Calculated properties

amorphous ternary oxide containing indium and gallium in a mole ratio of 1 to 5, O atom (bonded to 3 Ga; 3.33 Å from the defect) at an O vacancy (charge +2; the missing O was bonded to 3 Ga; nearest metals Ga at 1.9 Å, Ga at 1.9 Å, Ga at 2.0 Å, Ga at 3.5 Å and Ga at 3.6 Å) by HSE06 on r²SCAN geometries (remark: such values missed their lab check; a learned potential made the glass) => quadrupole coupling C_Q of ¹⁷O 5.44 MHz
amorphous In-Zn oxide (In:Zn = 1:5), O atom (bonded to 1 In and 3 Zn; 3.66 Å from the defect) at interstitial H (charge -1; as a hydroxyl; nearest metals Zn at 2.3 Å, Zn at 2.5 Å, Zn at 2.5 Å, Zn at 2.5 Å and In at 2.8 Å) by LAK on r²SCAN geometries (remark: such values missed their lab check; a learned potential made the glass; it may ionize in a larger cell; metals trap two of the electrons, and in HSE06 such forms are almost never as stable as charge +1; includes a lasting rearrangement of the glass) => quadrupole coupling C_Q of ¹⁷O -2.41 MHz
amorphous multicomponent oxide with In, Ga and Zn cations in a mole ratio of 1:3:6, O atom (bonded to 2 Ga and 1 Zn; 3.94 Å from the defect) at interstitial H (charge +1; as a hydroxyl; nearest metals Ga at 2.4 Å, Ga at 2.5 Å, Zn at 2.6 Å, Zn at 2.7 Å and Ga at 2.9 Å) by HSE06 on r²SCAN geometries (remark: such values missed their lab check; a learned potential made the glass) => quadrupole coupling C_Q of ¹⁷O 5.29 MHz
amorphous multicomponent oxide with In, Ga and Zn cations in a mole ratio of 2:1:3, O atom (neighbours Zn at 2.08 Å (which has 4 O), In at 2.11 Å (4 O), In at 2.11 Å (5 O), In at 2.35 Å (6 O); 1.98 Å from the defect) at an O vacancy (charge +2; the missing O was bonded to 2 In and 2 Zn; nearest metals Zn at 2.1 Å, In at 2.3 Å, In at 2.3 Å, Zn at 2.4 Å and Zn at 3.5 Å) by HSE06 on r²SCAN geometries (remark: such values missed their lab check; a learned potential made the glass) => quadrupole coupling C_Q of ¹⁷O 2.37 MHz, field-gradient asymmetry η 0.74
amorphous Ga-Zn oxide (Ga:Zn = 2:1), O atom (bonded to 2 Ga and 1 Zn; 3.78 Å from the defect) at interstitial H (charge -1; as a hydroxyl; nearest metals Ga at 2.5 Å, Zn at 2.5 Å, Ga at 2.5 Å, Ga at 2.7 Å and Ga at 2.8 Å) by HSE06 on r²SCAN geometries (remark: such values missed their lab check; a learned potential made the glass; metals trap two of the electrons) => quadrupole coupling C_Q of ¹⁷O 6.65 MHz
amorphous ternary oxide containing indium and zinc in a mole ratio of 1 to 2, O atom (bonded to 1 In and 3 Zn at 1.97 to 2.37 Å), defect-free, melt-quenched sample 3 by HSE06 on r²SCAN geometries (remark: such values missed their lab check; a learned potential made the glass) => quadrupole coupling C_Q of ¹⁷O 2.59 MHz
amorphous In-Ga-Zn oxide (In:Ga:Zn = 2:3:1), O atom (bonded to 2 In and 1 Ga; 2.81 Å from the defect) at an O vacancy holding two H (charge +2; as one H on metal and a hydroxyl; the missing O was bonded to 1 In, 2 Ga and 1 Zn; nearest metals Ga at 1.8 Å, Ga at 2.3 Å, In at 2.4 Å, Zn at 2.8 Å and Ga at 3.4 Å) by LAK on r²SCAN geometries (remark: such values missed their lab check; a learned potential made the glass) => quadrupole coupling C_Q of ¹⁷O 3.39 MHz
amorphous In-Ga oxide (In:Ga = 2:1), O atom (bonded to 2 In and 1 Ga; 2.63 Å from the defect) at an O vacancy holding one H (charge +1; as H on metal; the missing O was bonded to 2 In and 2 Ga; nearest metals In at 1.9 Å, Ga at 2.0 Å, In at 2.1 Å, Ga at 2.9 Å and Ga at 3.6 Å) by HSE06 on r²SCAN geometries (remark: such values missed their lab check; a learned potential made the glass; includes a lasting rearrangement of the glass) => quadrupole coupling C_Q of ¹⁷O 5.27 MHz